Calculated properties

At the GGA-PBEsol level, Pca2₁ HfO2 (biaxially strained (-3%) (011) film, monodomain state, direction 1 the long axis and direction 3 the polar axis, with P measured from fluorite) (remark: not checked against measurements) shows an e33 piezoelectric coefficient of -1.51 C m⁻², an e31 piezoelectric coefficient of -0.77 C m⁻², an e32 piezoelectric coefficient of -1.18 C m⁻², an e15 piezoelectric coefficient of 0.06 C m⁻² and an e24 piezoelectric coefficient of 0.98 C m⁻².
According to GGA-PBEsol, Pca2₁ ZrO2 with 12.5% Y on cation sites and 6.25% F on anion sites (no applied stress, random alloy modelled by one Zr28Y4O60F4 SQS, single-domain, axis convention: 1 the longest axis, 3 parallel to P on the fluorite-referenced branch) (remark: not checked against measurements) has an e33 piezoelectric coefficient of -1.26 C m⁻², an e31 piezoelectric coefficient of -1.22 C m⁻², an e32 piezoelectric coefficient of -1.40 C m⁻², an e15 piezoelectric coefficient of -0.18 C m⁻² and an e24 piezoelectric coefficient of 0.68 C m⁻².
At the HSE level, wurtzite AlN with Y on 16.7% of the cation sites (stress-free, one quasi-random Al40Y8N48 cell, single domain) (remark: not checked against measurements) shows an e33 piezoelectric coefficient of 1.83 C m⁻², an e31 piezoelectric coefficient of -0.74 C m⁻², an e15 piezoelectric coefficient of -0.38 C m⁻² and an e31,f of -1.51 C m⁻².
According to r2SCAN+rVV10, Pca2₁ ZrO2 (biaxially strained (-2%) (111) film, monodomain state, direction 1 the long axis and direction 3 the polar axis, with P measured from fluorite) (remark: not checked against measurements) has an e33 piezoelectric coefficient of -2.21 C m⁻², an e31 piezoelectric coefficient of -1.28 C m⁻², an e32 piezoelectric coefficient of -2.08 C m⁻², an e15 piezoelectric coefficient of -0.17 C m⁻² and an e24 piezoelectric coefficient of 0.75 C m⁻².
According to LDA, the polar orthorhombic Pca21 phase of ZrO2 in which lanthanum replaces 6.25% of the cations, filling consecutive cation planes normal to c one at a time, and 1.56% of the oxygen atoms are removed for charge balance (fully relaxed Zr30La2O63 supercell, single-domain, x_1 along the long axis and x_3 along P, with P referenced to fluorite) (remark: not checked against measurements) has an e33 piezoelectric coefficient of -1.98 C m⁻², an e31 piezoelectric coefficient of -0.97 C m⁻², an e32 piezoelectric coefficient of -2.15 C m⁻², an e15 piezoelectric coefficient of -0.15 C m⁻² and an e24 piezoelectric coefficient of 0.75 C m⁻².
According to LDA, wurtzite-type AlN with boron substituted on 8.33% of the cation sites ((0001) layer biaxially strained by -1%, one quasi-random Al44B4N48 structure, one polar domain) (remark: not checked against measurements) has an e33 piezoelectric coefficient of 1.36 C m⁻², an e31 piezoelectric coefficient of -0.69 C m⁻², an e15 piezoelectric coefficient of -0.39 C m⁻² and an e31,f of -1.08 C m⁻².
According to r2SCAN+rVV10, the polar Pca2₁ phase of HfO2 with 6.25 cat.% In and compensating vacancies on 1.56% of O sites ((111) layer strained biaxially by 0%, random alloy modelled by a single Hf30In2O63 SQS, no domain walls, long axis as 1 and polarization direction as 3, fluorite taken as the nonpolar reference) (remark: not checked against measurements) has an e33 piezoelectric coefficient of -1.22 C m⁻², an e31 piezoelectric coefficient of -1.42 C m⁻², an e32 piezoelectric coefficient of -1.25 C m⁻², an e15 piezoelectric coefficient of -0.15 C m⁻² and an e24 piezoelectric coefficient of 0.59 C m⁻².
At the GGA-PBEsol level, wurtzite AlN with Gd on 16.7% of the cation sites ((0001) film at +2% biaxial strain, one quasi-random Al40Gd8N48 cell, single domain) (remark: not checked against measurements) shows an e33 piezoelectric coefficient of 2.13 C m⁻², an e31 piezoelectric coefficient of -0.64 C m⁻², an e15 piezoelectric coefficient of -0.27 C m⁻² and an e31,f of -1.59 C m⁻².
At the r2SCAN+rVV10 level, the polar Pca2₁ phase of Hf0.5Zr0.5O2 with 3.12 cat.% Zn and compensating vacancies on 1.56% of O sites ((001) layer strained biaxially by 0%, random alloy modelled by a single Zr16Hf15ZnO63 SQS, no domain walls, long axis as 1 and polarization direction as 3, fluorite taken as the nonpolar reference) (remark: not checked against measurements) shows an e33 piezoelectric coefficient of -1.39 C m⁻², an e31 piezoelectric coefficient of -1.53 C m⁻², an e32 piezoelectric coefficient of -1.67 C m⁻², an e15 piezoelectric coefficient of -0.21 C m⁻² and an e24 piezoelectric coefficient of 0.65 C m⁻².
According to LDA, polar orthorhombic (Pca21) HfO2 with Sc on 6.25% of the cation sites and Nb on 6.25% of the cation sites (stress-free, one quasi-random Hf28Sc2Nb2O64 cell, single domain, axis 1 the long one and 3 along the polarization as counted from fluorite) (remark: not checked against measurements) has an e33 piezoelectric coefficient of -1.45 C m⁻², an e31 piezoelectric coefficient of -1.38 C m⁻², an e32 piezoelectric coefficient of -1.41 C m⁻², an e15 piezoelectric coefficient of -0.20 C m⁻² and an e24 piezoelectric coefficient of 0.73 C m⁻².
According to LDA, wurtzite GaN with Ca on 16.7% of the cation sites and Ge on 16.7% of the cation sites (stress-free, one quasi-random Ga32Ca8Ge8N48 cell, single domain) (remark: not checked against measurements) has an e33 piezoelectric coefficient of 0.94 C m⁻², an e31 piezoelectric coefficient of -0.48 C m⁻², an e15 piezoelectric coefficient of -0.34 C m⁻² and an e31,f of -0.83 C m⁻².
At the r2SCAN+rVV10 level, wurtzite GaN with Gd on 16.7% of the cation sites ((0001) film at +2% biaxial strain, one quasi-random Ga40Gd8N48 cell, single domain) (remark: not checked against measurements) shows an e33 piezoelectric coefficient of 1.58 C m⁻², an e31 piezoelectric coefficient of -0.42 C m⁻², an e15 piezoelectric coefficient of -0.23 C m⁻² and an e31,f of -1.03 C m⁻².
According to GGA-PBEsol, wurtzite ZnO with Mg on 33.3% of the cation sites ((0001) film at +2% biaxial strain, one quasi-random Zn32Mg16O48 cell, single domain) (remark: not checked against measurements) has an e33 piezoelectric coefficient of 1.79 C m⁻², an e31 piezoelectric coefficient of -0.54 C m⁻², an e15 piezoelectric coefficient of -0.38 C m⁻² and an e31,f of -1.76 C m⁻².
According to GGA-PBEsol, wurtzite-type ZnO with magnesium substituted on 41.7% of the cation sites (cell and ions relaxed to zero stress, one Zn28Mg20O48 SQS cell, single ferroelectric domain) (remark: not checked against measurements) has an e33 piezoelectric coefficient of 1.43 C m⁻², an e31 piezoelectric coefficient of -0.64 C m⁻², an e15 piezoelectric coefficient of -0.46 C m⁻² and an e31,f of -1.43 C m⁻².
According to LDA, Zn and Ti co-doped wurtzite AlN (16.7% and 16.7% of cation sites, respectively) ((0001) layer biaxially strained by -2%, one quasi-random Al32Zn8Ti8N48 structure, one polar domain) (remark: not checked against measurements) has an e33 piezoelectric coefficient of 1.25 C m⁻², an e31 piezoelectric coefficient of -0.72 C m⁻², an e15 piezoelectric coefficient of -0.41 C m⁻² and an e31,f of -1.20 C m⁻².
According to HSE, Be and Si co-doped wurtzite AlN (16.7% and 16.7% of cation sites, respectively) (cell and ions relaxed to zero stress, one Al32Be8Si8N48 SQS cell, single ferroelectric domain) (remark: not checked against measurements) has an e33 piezoelectric coefficient of 1.31 C m⁻², an e31 piezoelectric coefficient of -0.39 C m⁻², an e15 piezoelectric coefficient of -0.19 C m⁻² and an e31,f of -0.75 C m⁻².